Simulation summary

- Si(100)-(2×1), with one H on each dimer atom, reaction HfCp(OMe)3 → Hf(C5H5)(OMe)2* + OMe* (opening one of the surface's Si-Si bonds; HfCp(OMe)3 = (cyclopentadienyl)trimethoxohafnium), 1.18 nm² cell: rev-vdW-DF2//r²SCAN+rVV10 (remark: r2SCAN+rVV10 missed its lab check on barriers; a lower path may exist) ΔE‡ (from the adsorbed state) 2.08 eV, TS energy relative to separated reactants 1.56 eV